Relaxed structures from a DFT study of F on Sb's site in Al2SbAs (P-4m2)

They can include metastable forms and reference structures, such as a clean host or a free molecule. Learned potentials proposed many of the starting structures, and made any amorphous part.

A periodic cell (Al24As12FSb11, charge +2), relaxed in r2SCAN+rVV10:
48
Lattice="-4.1789 -8.3578 -5.9181 4.1789 -8.3578 5.9181 -8.3578 4.1789 5.9181" pbc="T T T"
F -4.183 -8.346 -4.692
Al -4.187 -6.53 -4.186
As -2.093 -10.414 -2.902
As -6.299 -6.304 -2.924
As -2.084 -6.275 -2.91
Al -2.092 -12.549 -1.584
Al -6.311 -4.184 -1.592
Al -2.146 -4.163 -1.56
Al -6.327 -8.357 -1.53
Al -2.07 -8.343 -1.528
Sb 0.011 -8.361 0.044
Sb -4.2 -8.332 0.008
Sb -8.449 -4.185 0.049
Sb -4.24 -4.184 0.032
Sb -0.041 -3.901 0.013
Al -0.034 -10.586 1.515
Al -0.044 -6.145 1.519
Al -4.153 -10.433 1.556
Al -8.394 -6.292 1.631
Al -4.213 -6.274 1.626
Al -8.385 -2.052 1.6
Al -4.21 -2.106 1.624
Al -0.016 -1.808 1.73
As -2.08 -10.48 2.938
As -6.293 -10.422 2.893
As -2.084 -6.254 2.935
As -6.309 -6.28 2.982
As -6.31 -2.07 2.972
As -2.12 -2.042 2.985
Al -5.966 -12.543 4.009
Al 1.748 -8.374 3.954
Al -6.263 -8.375 4.328
Al -2.033 -8.364 4.262
Al -6.306 -4.177 4.307
Al -2.072 -4.173 4.288
Al -6.313 0.015 4.334
Sb -4.18 -4.175 5.847
Sb -8.352 -8.635 5.917
Sb -4.131 -8.377 5.868
Sb 0.08 -8.382 5.928
Sb -0.002 -4.171 5.904
Sb -4.241 0.015 5.939
Al -4.178 -6.263 7.406
Al -4.197 -2.115 7.438
Al 0.038 -6.258 7.468
As -6.266 -6.342 8.784
As -2.104 -6.312 8.8
As -6.278 -2.041 8.801

A periodic cell (Al24As12FSb11), relaxed in r2SCAN+rVV10 with forces of up to 0.12 eV/Å left:
48
Lattice="-4.1789 -8.3578 -5.9181 4.1789 -8.3578 5.9181 -8.3578 4.1789 5.9181" pbc="T T T"
F -4.148 -8.337 -4.51
Al -4.157 -6.493 -4.137
As -2.045 -10.425 -2.884
As -6.298 -6.277 -2.919
As -2.045 -6.256 -2.882
Al -2.004 -12.582 -1.59
Al -6.46 -4.17 -1.565
Al -2.139 -4.124 -1.558
Al -6.314 -8.346 -1.546
Al -2.036 -8.344 -1.51
Sb -8.763 -4.176 -0.111
Sb -4.116 -12.544 -0.019
Sb -4.187 -8.357 0.02
Sb -4.299 -4.166 0.006
Sb -0.026 -3.926 0.046
Al -8.406 -6.212 1.541
Al -8.403 -2.107 1.512
Al 0.056 -10.554 1.578
Al -4.157 -10.468 1.593
Al -4.177 -6.26 1.607
Al 0.06 -6.169 1.583
Al -4.167 -2.031 1.553
Al 0.016 -1.822 1.769
As -6.294 -10.474 2.89
As -2.044 -10.48 2.941
As -6.304 -6.268 2.925
As -2.035 -6.259 2.932
As -6.306 -2.069 2.894
As -2.107 -2.06 2.994
Al -6.903 -12.563 4.18
Al 2.758 -8.381 4.204
Al -6.357 0.038 4.25
Al -6.22 -8.404 4.252
Al -1.836 -8.371 4.276
Al -6.261 -4.164 4.268
Al -2.042 -4.186 4.314
Sb -4.036 -8.411 5.773
Sb 0.408 -8.363 5.802
Sb -8.262 -8.6 5.947
Sb -4.167 -4.18 5.864
Sb -4.268 0.05 5.867
Sb -8.291 -4.176 5.965
Al -4.163 -6.352 7.378
Al 0.034 -6.312 7.449
Al -4.167 -2.042 7.412
As -6.192 -6.299 8.825
As -2.112 -6.285 8.768
As -6.188 -2.086 8.839

A periodic cell (Al24As12FSb11, charge -2), relaxed in r2SCAN+rVV10 with forces of up to 0.20 eV/Å left:
48
Lattice="-4.1789 -8.3578 -5.9181 4.1789 -8.3578 5.9181 -8.3578 4.1789 5.9181" pbc="T T T"
Al -4.244 -6.941 -4.379
As -6.271 -6.34 -2.96
As -2.097 -6.308 -2.948
Al -6.313 -8.388 -1.581
Al -6.421 -4.243 -1.599
Al -2.081 -4.183 -1.577
Al -1.921 -12.557 -1.524
Al -1.99 -8.353 -1.541
Sb -8.7 -4.22 -0.117
F -1.077 -15.563 0.007
Sb -4.102 -12.599 -0.008
Sb -4.166 -8.406 -0.01
Sb -4.264 -4.214 -0.009
Sb -0.01 -3.872 0.113
Al -8.415 -2.16 1.545
Al -4.157 -10.504 1.591
Al 0.114 -10.518 1.642
Al -4.159 -6.306 1.588
Al -8.385 -6.242 1.568
Al 0.095 -6.126 1.622
Al -4.174 -2.081 1.568
Al 0.096 -1.461 1.701
As -6.269 -10.495 2.938
As -2.047 -10.505 2.945
As -6.268 -6.29 2.939
As -2.036 -6.291 2.945
As -6.302 -2.122 2.923
As -10.376 -6.275 3.047
As -2.08 -2.088 2.951
Al -6.893 -12.642 4.212
Al -6.264 -8.405 4.304
Al -1.926 -8.409 4.307
Al -6.246 -4.198 4.314
Al -2.028 -4.189 4.306
Al -6.361 -0.014 4.302
Al 2.821 -8.266 4.417
Sb -4.09 -8.423 5.832
Sb 0.282 -8.441 5.782
Sb -4.134 -4.205 5.905
Sb -4.234 0.005 5.892
Sb -8.278 -4.145 6.015
Sb -8.222 -8.557 6.067
Al -4.167 -6.362 7.46
Al 0.035 -6.398 7.453
Al -4.148 -2.07 7.47
As -2.079 -6.348 8.795
As -6.16 -6.246 8.949
As -6.161 -2.077 8.902

A periodic cell (Al24As12FSb11, charge -1, atomic moments summing to 0.2 μB), relaxed in r2SCAN+rVV10 with forces of up to 0.21 eV/Å left:
48
Lattice="-4.1789 -8.3578 -5.9181 4.1789 -8.3578 5.9181 -8.3578 4.1789 5.9181" pbc="T T T"
F -4.153 -8.31 -4.471
Al -4.159 -6.46 -4.162
As -2.064 -10.424 -2.906
As -6.285 -6.263 -2.911
As -2.046 -6.259 -2.893
Al -2.03 -12.558 -1.596
Al -6.303 -8.346 -1.552
Al -2.129 -4.145 -1.567
Al -2.032 -8.349 -1.527
Al -6.446 -4.166 -1.549
Sb -8.761 -4.177 -0.121
Sb -4.123 -12.539 0.009
Sb -4.176 -8.358 0.023
Sb -4.274 -4.166 0.014
Sb -0.017 -3.967 0.048
Al -8.409 -6.212 1.537
Al -8.402 -2.114 1.511
Al -4.16 -10.454 1.621
Al 0.055 -10.549 1.596
Al -4.176 -6.261 1.617
Al 0.059 -6.178 1.598
Al -4.16 -2.022 1.554
Al 0.016 -1.812 1.696
As -6.297 -10.462 2.916
As -6.31 -6.266 2.93
As -2.039 -6.26 2.95
As -6.301 -2.079 2.897
As -2.042 -10.47 2.96
As -2.09 -2.06 2.98
Al -6.949 -12.566 4.175
Al 2.806 -8.385 4.204
Al -6.235 -8.387 4.267
Al -1.861 -8.365 4.313
Al -6.267 -4.168 4.281
Al -2.038 -4.175 4.318
Al -6.341 0.018 4.258
Sb -4.068 -8.385 5.806
Sb 0.408 -8.358 5.793
Sb -4.165 -4.178 5.873
Sb -4.252 0.028 5.881
Sb -8.287 -8.562 5.951
Sb -8.299 -4.179 5.981
Al -4.161 -6.322 7.421
Al -4.174 -2.061 7.449
Al 0.039 -6.326 7.466
As -6.197 -6.302 8.848
As -2.099 -6.293 8.793
As -6.199 -2.08 8.868

A periodic cell (Al24As12FSb11, charge +1, atomic moments summing to 0.3 μB), relaxed in r2SCAN+rVV10 with forces of up to 0.19 eV/Å left:
48
Lattice="-4.1789 -8.3578 -5.9181 4.1789 -8.3578 5.9181 -8.3578 4.1789 5.9181" pbc="T T T"
Al -4.172 -6.377 -4.122
As -2.05 -10.432 -2.851
As -6.304 -6.268 -2.869
As -2.055 -6.262 -2.848
Al -2.044 -12.564 -1.534
Al -6.297 -8.347 -1.516
Al -2.064 -8.35 -1.488
Al -6.425 -4.157 -1.525
Al -2.157 -4.148 -1.507
Sb -4.145 -12.532 0.04
Sb -8.662 -4.174 -0.003
Sb -4.19 -8.35 0.062
Sb 0.045 -8.36 0.081
Sb -4.291 -4.175 0.062
Sb -0.029 -4.003 0.066
Al 0.023 -10.532 1.619
Al -4.155 -10.45 1.636
Al -8.396 -6.248 1.609
Al 0.018 -6.199 1.623
Al -8.398 -2.082 1.591
Al -4.182 -2.063 1.623
Al -4.182 -6.267 1.657
Al 0.008 -1.952 1.789
As -6.298 -10.439 2.923
As -2.058 -10.468 2.99
As -6.301 -6.266 2.974
As -2.057 -6.263 2.987
As -6.305 -2.076 2.952
As -2.12 -2.059 3.034
Al -6.541 -12.55 4.179
Al 2.362 -8.376 4.181
Al -6.226 -8.375 4.311
Al -1.894 -8.367 4.322
Al -6.278 -4.169 4.315
Al -6.342 0.016 4.308
Al -2.054 -4.188 4.354
Sb -4.067 -8.403 5.846
Sb 0.292 -8.364 5.905
Sb -4.178 -4.178 5.907
Sb -4.253 0.042 5.911
Sb -8.287 -8.535 5.965
Al -4.168 -6.325 7.426
Al 0.036 -6.282 7.514
Al -4.181 -2.055 7.454
As -2.112 -6.299 8.816
As -6.215 -6.326 8.853
As -6.219 -2.062 8.871
F -4.165 -4.205 10.573

A periodic cell (Al24As12FSb11, charge +2), relaxed in r2SCAN+rVV10:
48
Lattice="-4.1789 -8.3578 -5.9181 4.1789 -8.3578 5.9181 -8.3578 4.1789 5.9181" pbc="T T T"
As -2.051 -10.438 -2.838
As -6.335 -6.255 -2.834
As -2.069 -6.255 -2.829
Al -2.069 -12.574 -1.512
Al -6.263 -8.35 -1.494
Al -2.114 -8.351 -1.464
Al -6.456 -4.131 -1.477
Al -2.177 -4.125 -1.493
Sb -8.691 -4.169 0.034
Sb -0.018 -4.121 0.017
Sb -4.161 -12.525 0.057
Sb -4.196 -8.351 0.103
Sb 0.024 -8.36 0.054
Sb -4.298 -4.173 0.069
Al 0.01 -10.466 1.649
Al -8.39 -6.265 1.602
Al 0.012 -6.261 1.646
Al -8.404 -2.065 1.597
Al -4.195 -2.067 1.616
Al -4.169 -10.454 1.664
Al -4.18 -6.254 1.673
Al -0.021 -14.271 1.979
Al -0.001 -2.406 1.956
As -6.314 -10.439 2.949
As -2.073 -10.458 3.018
As -6.304 -6.257 2.977
As -2.06 -6.263 3.007
As -6.309 -2.074 2.956
As -2.133 -2.071 3.052
Al -6.56 -12.542 4.211
Al 2.371 -8.361 4.231
Al -6.193 -8.362 4.305
Al -6.283 -4.165 4.318
Al -6.298 0.015 4.297
Al -1.904 -8.36 4.355
Al -2.086 -4.207 4.398
Sb -8.283 -8.418 5.929
Sb -4.075 -8.385 5.875
Sb 0.29 -8.352 5.934
Sb -4.21 -4.172 5.931
Sb -4.234 0.033 5.907
Al -4.187 -6.311 7.451
Al 0.005 -6.266 7.527
Al -4.186 -2.05 7.469
As -2.134 -6.281 8.844
As -6.223 -6.297 8.887
As -6.218 -2.067 8.893
F -4.179 -4.192 10.667

A periodic cell (Al48As24FSb23, charge +2), relaxed in r2SCAN+rVV10:
96
Lattice="0 8.3578 11.8363 8.3578 -12.5367 0 8.3578 12.5367 0" pbc="T T T"
Sb 4.174 -4.184 0.007
Sb 8.35 -4.21 0.011
Sb 12.523 -4.186 0.01
Sb 4.174 4.183 0.011
Sb 8.351 4.208 0.01
Sb 12.53 4.184 0.008
Al 8.349 -6.303 1.612
Al 4.163 -2.083 1.571
Al 8.352 -2.088 1.583
Al 12.541 -2.084 1.572
Al 4.164 2.08 1.571
Al 8.349 2.095 1.593
Al 12.535 2.082 1.57
Al 4.173 6.267 1.608
Al 8.349 6.297 1.617
Al 12.523 6.269 1.604
Al 8.349 -10.133 1.934
Al 8.351 10.125 1.929
As 6.248 -2.074 2.933
As 10.454 -2.074 2.933
As 6.244 2.09 2.942
As 10.454 2.09 2.941
As 6.253 -6.276 2.96
As 10.44 -6.275 2.962
As 2.126 2.058 3.032
As 14.572 2.056 3.031
As 6.259 6.272 2.969
As 10.439 6.274 2.97
As 6.221 10.46 3.035
As 10.481 10.461 3.034
Al 6.257 -4.166 4.297
Al 10.443 -4.166 4.299
Al 6.25 0.007 4.301
Al 10.45 0.007 4.3
Al 6.257 4.174 4.326
Al 10.434 4.175 4.326
Al 2.103 4.208 4.361
Al 14.597 4.207 4.36
Al 6.259 8.317 4.381
Al 10.443 8.319 4.381
Al 6.269 12.525 4.436
Al 10.431 12.525 4.436
Sb 8.349 -4.166 5.885
Sb 8.351 0.042 5.864
Sb 4.185 4.181 5.948
Sb 8.344 4.184 5.924
Sb 12.512 4.184 5.944
Sb 4.149 8.361 5.928
Sb 12.555 8.361 5.928
Sb 8.35 16.679 5.902
Sb 4.205 -0.008 5.953
Sb 12.496 -0.008 5.954
Sb 8.351 8.35 5.959
Sb 8.35 12.514 6.011
Al 8.35 -6.289 7.442
Al 8.352 -2.043 7.434
Al 4.176 2.09 7.538
Al 8.347 2.092 7.509
Al 12.521 2.091 7.538
Al 4.172 6.283 7.532
Al 8.35 6.262 7.55
Al 12.528 6.284 7.534
Al 4.168 10.43 7.54
Al 12.537 10.431 7.541
Al 8.354 10.41 7.587
Al 8.35 14.635 7.553
As 6.314 -2.077 8.86
As 10.389 -2.077 8.858
As 6.271 2.087 8.89
As 10.424 2.083 8.889
As 2.037 6.263 8.854
As 6.246 6.269 8.908
As 10.451 6.272 8.909
As 14.664 6.261 8.856
As 6.241 10.436 8.918
As 10.464 10.436 8.92
As 6.257 14.635 8.898
As 10.441 14.634 8.899
Al 1.798 8.36 10.131
Al 14.903 8.36 10.131
Al 6.236 -0.002 10.237
Al 10.464 -0.004 10.238
Al 2.109 4.19 10.239
Al 14.589 4.189 10.241
Al 6.263 4.172 10.254
Al 10.436 4.171 10.251
Al 6.162 8.35 10.281
Al 10.538 8.351 10.285
Al 6.261 12.541 10.255
Al 10.441 12.541 10.256
F 8.351 -4.18 10.655
Sb 8.348 -0.078 11.813
Sb 3.917 8.355 11.807
Sb 8.348 8.364 11.823
Sb 12.786 8.357 11.809
Sb 8.351 16.784 11.81

A periodic cell (Al48As24FSb23), relaxed in r2SCAN+rVV10 with forces of up to 0.10 eV/Å left:
96
Lattice="0 8.3578 11.8363 8.3578 -12.5367 0 8.3578 12.5367 0" pbc="T T T"
Sb 8.369 -8.643 0.037
Sb 8.363 -4.261 0.012
Sb 8.365 8.639 0.032
F 8.363 12.532 1.389
Al 4.145 -2.037 1.533
Al 12.581 -2.037 1.533
Al 4.151 2.032 1.527
Al 12.579 2.035 1.525
Al 8.364 -6.421 1.566
Al 8.363 -2.101 1.562
Al 8.364 2.111 1.554
Al 4.188 6.264 1.563
Al 12.539 6.264 1.563
Al 8.363 6.414 1.562
Al 8.365 -10.715 1.765
Al 8.362 10.707 1.761
As 6.27 -6.29 2.927
As 10.456 -6.291 2.926
As 6.247 -2.07 2.899
As 10.479 -2.068 2.899
As 6.25 2.088 2.896
As 10.478 2.089 2.894
As 6.276 6.287 2.933
As 10.449 6.288 2.933
As 2.131 2.041 2.995
As 14.598 2.039 2.994
As 6.248 10.474 3.002
As 10.477 10.474 3.001
Al 6.275 -4.172 4.267
Al 10.454 -4.172 4.264
Al 6.259 0.013 4.274
Al 10.465 0.015 4.274
Al 2.111 4.168 4.304
Al 6.268 4.178 4.286
Al 10.459 4.179 4.285
Al 14.616 4.167 4.301
Al 6.278 8.352 4.326
Al 10.448 8.353 4.325
Al 2.139 -0.011 4.409
Al 14.588 -0.012 4.411
Sb 8.362 0.047 5.832
Sb 8.366 -4.165 5.862
Sb 0.006 4.133 5.854
Sb 4.192 4.176 5.915
Sb 8.364 4.181 5.889
Sb 12.535 4.177 5.912
Sb 4.17 8.361 5.891
Sb 8.364 8.356 5.925
Sb 12.556 8.361 5.89
Sb 4.237 -0.007 5.967
Sb 12.49 -0.006 5.966
Sb 8.364 12.514 5.954
Al 8.365 -6.311 7.414
Al 8.365 -2.03 7.42
Al 4.2 2.099 7.541
Al 8.364 2.092 7.491
Al 12.53 2.101 7.54
Al 4.168 6.282 7.505
Al 8.363 6.267 7.518
Al 12.559 6.282 7.503
Al 4.155 10.417 7.533
Al 12.575 10.417 7.534
Al 8.366 14.628 7.516
Al 8.364 10.419 7.553
As 6.334 -2.113 8.844
As 10.395 -2.113 8.842
As 2.049 6.284 8.823
As 14.679 6.283 8.821
As 6.301 2.077 8.895
As 10.427 2.076 8.893
As 6.258 6.266 8.879
As 10.468 6.267 8.877
As 6.251 10.436 8.896
As 10.476 10.432 8.896
As 10.446 14.65 8.891
As 6.283 14.651 8.89
Al 10.424 -0.05 10.222
Al 6.31 -0.049 10.224
Al 2.069 4.233 10.222
Al 6.274 4.173 10.246
Al 10.451 4.173 10.243
Al 14.657 4.234 10.223
Al 1.449 8.348 10.16
Al 15.281 8.347 10.157
Al 6.264 12.546 10.236
Al 10.463 12.544 10.234
Al 6.133 8.348 10.267
Al 10.595 8.345 10.27
Sb 3.826 8.354 11.707
Sb 12.905 8.356 11.71
Sb 4.165 4.187 11.819
Sb 12.559 4.187 11.817
Sb 8.363 8.359 11.79
Sb 4.162 12.521 11.815
Sb 12.566 12.523 11.81
Sb 8.365 12.621 11.827

A periodic cell (Al48As24FSb23, charge +1, atomic moments summing to 0.3 μB), relaxed in r2SCAN+rVV10 with forces of up to 0.13 eV/Å left:
96
Lattice="0 8.3578 11.8363 8.3578 -12.5367 0 8.3578 12.5367 0" pbc="T T T"
Sb 8.36 -8.576 0.024
Sb 8.356 -4.244 0.002
Sb 8.358 8.574 0.018
Al 8.36 -6.379 1.575
Al 4.148 -2.073 1.565
Al 8.355 -2.105 1.568
Al 12.559 -2.079 1.565
Al 4.155 2.072 1.556
Al 8.358 2.118 1.565
Al 12.556 2.07 1.556
Al 4.181 6.268 1.577
Al 12.532 6.27 1.578
Al 8.354 6.383 1.58
Al 8.358 -10.626 1.745
Al 8.354 10.624 1.739
As 6.267 -6.287 2.93
As 10.449 -6.286 2.934
As 6.249 -2.073 2.915
As 10.46 -2.072 2.915
As 6.25 2.086 2.912
As 10.463 2.089 2.916
As 6.268 6.284 2.942
As 10.442 6.284 2.938
As 2.124 2.045 2.999
As 14.591 2.047 2.995
As 6.239 10.481 3.002
As 10.467 10.475 3.004
Al 6.263 -4.175 4.27
Al 10.448 -4.174 4.271
Al 6.253 0.01 4.287
Al 10.454 0.01 4.288
Al 2.097 4.18 4.314
Al 6.269 4.178 4.293
Al 10.441 4.182 4.296
Al 14.615 4.18 4.311
Al 6.277 8.35 4.326
Al 10.433 8.345 4.328
Al 2.114 -0.009 4.403
Al 14.598 -0.005 4.402
Sb 8.355 -4.171 5.858
Sb 8.354 0.039 5.857
Sb 4.191 4.168 5.908
Sb 8.354 4.192 5.903
Sb 12.525 4.173 5.908
Sb 4.167 8.359 5.89
Sb 8.355 8.356 5.926
Sb 12.546 8.362 5.891
Sb 8.354 16.676 5.874
Sb 4.216 0.006 5.957
Sb 12.495 0.005 5.953
Sb 8.357 12.515 5.959
Al 8.355 -6.291 7.415
Al 8.358 -2.054 7.417
Al 4.188 2.1 7.539
Al 8.356 2.098 7.495
Al 12.525 2.102 7.534
Al 4.18 6.274 7.492
Al 8.356 6.272 7.523
Al 12.532 6.278 7.491
Al 4.172 10.429 7.511
Al 8.356 10.422 7.548
Al 12.547 10.43 7.515
Al 8.354 14.627 7.523
As 6.316 -2.076 8.836
As 10.403 -2.078 8.83
As 2.052 6.259 8.816
As 14.659 6.256 8.821
As 6.288 2.079 8.887
As 10.425 2.079 8.884
As 6.251 6.265 8.88
As 10.46 6.266 8.879
As 6.247 10.444 8.892
As 10.466 10.444 8.889
As 6.27 14.645 8.888
As 10.438 14.645 8.886
Al 1.812 8.356 10.092
Al 14.894 8.354 10.092
Al 6.283 -0.017 10.243
Al 10.431 -0.019 10.237
Al 2.076 4.206 10.236
Al 6.269 4.171 10.241
Al 10.44 4.171 10.236
Al 14.635 4.203 10.241
Al 6.172 8.352 10.249
Al 10.54 8.353 10.247
Al 6.266 12.547 10.239
Al 10.448 12.546 10.236
F 8.363 -4.19 10.546
Sb 4.17 4.183 11.823
Sb 12.537 4.18 11.818
Sb 12.779 8.348 11.774
Sb 3.932 8.354 11.772
Sb 8.359 8.36 11.805
Sb 4.17 12.536 11.819
Sb 12.543 12.536 11.823
Sb 8.359 12.614 11.833

A periodic cell (Al24As12FSb11, charge +2), relaxed in r2SCAN+rVV10:
48
Lattice="-4.1789 -8.3578 -5.9181 4.1789 -8.3578 5.9181 -8.3578 4.1789 5.9181" pbc="T T T"
As -6.316 -6.254 -2.899
As -2.074 -6.291 -2.929
Al -2.151 -12.504 -1.642
Al -6.224 -8.383 -1.596
Al -2.122 -8.4 -1.558
Al -2.112 -4.155 -1.595
Al -6.313 -4.126 -1.556
Sb -4.185 -12.505 -0.003
Sb -4.192 -4.19 0.002
Sb -4.195 -8.405 0.067
Sb -8.391 -4.203 0.074
Al 0.212 -1.962 1.328
Al -0.042 -10.462 1.544
Al -0.024 -6.242 1.534
Al -8.269 -6.316 1.612
Al -4.149 -6.284 1.597
Al -8.316 -2.088 1.613
Al -4.105 -2.109 1.583
Al -4.245 -10.499 1.691
Al -0.025 -14.283 1.867
As -1.911 -1.98 2.78
As -10.407 -6.235 2.892
As -2.054 -6.239 2.944
As -6.206 -2.152 2.936
As -2.092 -10.436 2.967
As -6.214 -6.343 2.984
As -6.359 -10.621 3.116
Al 1.762 -8.339 4.019
Al -2.006 -4.091 4.207
Al -6.208 -8.441 4.325
Al -2.044 -8.331 4.304
Al -6.229 -4.234 4.303
Al -6.217 -0.085 4.282
Al -6.387 -12.75 4.556
Sb -8.369 -8.405 5.832
Sb -4.106 -4.158 5.835
Sb -8.328 0.027 5.832
Sb -4.126 -8.376 5.929
Sb -8.338 -4.177 5.877
Sb -4.144 -0.026 5.907
F -7.696 3.508 5.894
Sb 0.063 -8.332 5.968
Al -4.122 -6.238 7.441
Al -0.019 -6.2 7.524
Al -4.134 -2.124 7.485
As -6.248 -6.289 8.795
As -6.257 -2.041 8.806
As -2.112 -6.31 8.917

A periodic cell (Al24As12FSb11, charge +2), relaxed in HSE06:
48
Lattice="-4.1789 -8.3578 -5.9181 4.1789 -8.3578 5.9181 -8.3578 4.1789 5.9181" pbc="T T T"
As -2.045 -10.44 -2.84
As -6.342 -6.252 -2.834
As -2.064 -6.254 -2.834
Al -2.073 -12.573 -1.508
Al -2.119 -8.351 -1.463
Al -6.259 -8.347 -1.489
Al -6.453 -4.132 -1.476
Al -2.175 -4.128 -1.49
Sb 0.023 -8.359 0.048
Sb -8.684 -4.167 0.03
Sb -0.013 -4.14 0.018
Sb -4.165 -12.52 0.056
Sb -4.197 -8.351 0.11
Sb -4.298 -4.177 0.068
Al 0.01 -10.458 1.646
Al -8.387 -6.262 1.594
Al 0.01 -6.268 1.645
Al -8.398 -2.065 1.589
Al -4.194 -2.068 1.608
Al -4.168 -10.455 1.666
Al -4.182 -6.254 1.674
Al -0.023 -14.225 2.003
Al -0.004 -2.454 1.982
As -6.316 -10.435 2.948
As -2.07 -10.459 3.02
As -6.306 -6.258 2.979
As -2.061 -6.263 3.01
As -6.306 -2.079 2.954
As -2.138 -2.069 3.056
Al -6.558 -12.54 4.205
Al 2.371 -8.361 4.225
Al -6.194 -8.361 4.313
Al -6.277 -4.166 4.324
Al -6.297 0.011 4.299
Al -1.909 -8.36 4.356
Al -2.088 -4.205 4.399
Sb -8.286 -8.398 5.931
Sb -4.076 -8.384 5.874
Sb 0.282 -8.351 5.929
Sb -4.206 -4.176 5.936
Sb -4.232 0.033 5.905
Al -4.186 -6.314 7.449
Al 0.005 -6.265 7.517
Al -4.186 -2.05 7.463
As -2.132 -6.285 8.842
As -6.224 -6.3 8.886
As -6.219 -2.063 8.89
F -4.18 -4.191 10.65

A periodic cell (Al24As12FSb11, charge +1, net moment 1 μB), relaxed in HSE06 with forces of up to 0.12 eV/Å left:
48
Lattice="-4.1789 -8.3578 -5.9181 4.1789 -8.3578 5.9181 -8.3578 4.1789 5.9181" pbc="T T T"
Al -4.172 -6.337 -4.1
As -6.312 -6.272 -2.867
As -2.045 -10.431 -2.847
As -2.046 -6.267 -2.846
Al -2.048 -12.565 -1.533
Al -2.068 -8.351 -1.481
Al -6.294 -8.348 -1.51
Al -6.411 -4.16 -1.523
Al -2.153 -4.148 -1.511
Sb -4.146 -12.536 0.035
Sb -8.651 -4.177 -0.009
Sb -4.191 -8.35 0.066
Sb 0.04 -8.358 0.073
Sb -4.28 -4.172 0.058
Sb -0.027 -4.016 0.056
Al -4.154 -10.454 1.627
Al 0.02 -10.522 1.616
Al -8.395 -6.25 1.605
Al 0.017 -6.205 1.619
Al -8.394 -2.084 1.585
Al -4.183 -2.065 1.618
Al -4.183 -6.263 1.653
Al 0.007 -1.995 1.809
As -6.297 -10.437 2.919
As -2.06 -10.469 2.99
As -6.301 -6.267 2.977
As -2.056 -6.262 2.987
As -6.304 -2.075 2.956
As -2.126 -2.061 3.039
Al -6.539 -12.547 4.172
Al 2.362 -8.373 4.183
Al -6.228 -8.377 4.316
Al -1.908 -8.367 4.327
Al -6.276 -4.17 4.322
Al -6.329 0.017 4.315
Al -2.055 -4.188 4.358
Sb -4.077 -8.396 5.855
Sb 0.281 -8.365 5.902
Sb -4.177 -4.177 5.904
Sb -4.243 0.038 5.915
Sb -8.294 -8.519 5.963
Al -4.171 -6.318 7.426
Al 0.032 -6.281 7.508
Al -4.182 -2.059 7.451
As -2.114 -6.3 8.817
As -6.218 -6.321 8.854
As -6.22 -2.062 8.87
F -4.165 -4.202 10.55

A periodic cell (Al24As12FSb11), relaxed in HSE06:
48
Lattice="-4.1789 -8.3578 -5.9181 4.1789 -8.3578 5.9181 -8.3578 4.1789 5.9181" pbc="T T T"
F -4.149 -8.337 -4.497
Al -4.156 -6.494 -4.131
As -2.039 -10.431 -2.886
As -6.302 -6.273 -2.919
Al -2.014 -12.587 -1.587
Al -6.451 -4.165 -1.565
Al -2.137 -4.119 -1.559
Al -6.311 -8.343 -1.548
Al -2.04 -8.343 -1.519
Sb -8.753 -4.178 -0.129
Sb -4.121 -12.553 -0.007
Sb -4.184 -8.355 0.021
Sb -4.294 -4.16 0.009
Sb -0.017 -3.924 0.041
Al -8.405 -6.206 1.532
Al -8.397 -2.117 1.503
Al -4.172 -2.02 1.546
Al 0.053 -10.558 1.576
Al -4.155 -10.468 1.593
Al -4.178 -6.257 1.608
Al 0.053 -6.167 1.581
Al 0.014 -1.821 1.776
As -6.292 -10.485 2.89
As -2.044 -10.474 2.943
As -6.308 -6.27 2.926
As -2.037 -6.267 2.938
As -6.306 -2.069 2.897
As -10.393 -2.072 3.033
As -2.117 -2.059 2.993
Al -6.903 -12.564 4.185
Al -6.222 -8.41 4.248
Al 2.758 -8.378 4.206
Al -6.35 0.046 4.243
Al -1.841 -8.374 4.29
Al -6.257 -4.165 4.271
Al -2.037 -4.188 4.311
Sb -4.048 -8.407 5.778
Sb 0.412 -8.364 5.79
Sb -8.266 -8.604 5.942
Sb -4.158 -4.181 5.869
Sb -4.266 0.047 5.867
Sb -8.295 -4.178 5.963
Al -4.163 -6.348 7.388
Al 0.036 -6.327 7.443
Al -4.171 -2.045 7.421
As -6.199 -6.29 8.826
As -2.104 -6.272 8.765
As -6.198 -2.089 8.84

A periodic cell (Al24As12FSb11, charge -1, net moment 1 μB), relaxed in HSE06:
48
Lattice="-4.1789 -8.3578 -5.9181 4.1789 -8.3578 5.9181 -8.3578 4.1789 5.9181" pbc="T T T"
F -4.154 -8.309 -4.462
Al -4.158 -6.463 -4.159
As -2.061 -10.43 -2.903
As -6.287 -6.256 -2.91
As -2.042 -6.253 -2.893
Al -2.035 -12.564 -1.592
Al -6.302 -8.342 -1.555
Al -2.131 -4.139 -1.563
Al -2.03 -8.348 -1.533
Al -6.437 -4.16 -1.545
Sb -8.757 -4.176 -0.14
Sb -4.129 -12.544 0.013
Sb -4.172 -8.358 0.019
Sb -4.272 -4.165 0.024
Sb -0.013 -3.962 0.045
Al -8.413 -6.2 1.53
Al -8.399 -2.127 1.506
Al -4.162 -2.012 1.549
Al 0.053 -10.554 1.598
Al -4.16 -10.455 1.618
Al -4.179 -6.265 1.617
Al 0.057 -6.175 1.594
Al 0.014 -1.81 1.702
As -6.294 -10.47 2.921
As -6.317 -6.262 2.93
As -2.04 -6.268 2.947
As -6.3 -2.079 2.896
As -2.045 -10.465 2.962
As -2.095 -2.061 2.982
Al -6.95 -12.571 4.172
Al 2.807 -8.384 4.202
Al -6.233 -8.388 4.266
Al -1.863 -8.367 4.32
Al -6.268 -4.166 4.285
Al -2.037 -4.18 4.315
Al -6.337 0.023 4.255
Sb -4.071 -8.394 5.81
Sb 0.41 -8.357 5.785
Sb -8.286 -8.563 5.947
Sb -4.162 -4.173 5.882
Sb -4.252 0.035 5.882
Sb -8.302 -4.184 5.986
Al -4.161 -6.323 7.423
Al 0.043 -6.334 7.459
Al -4.175 -2.056 7.457
As -6.199 -6.298 8.848
As -2.093 -6.29 8.787
As -6.205 -2.083 8.869
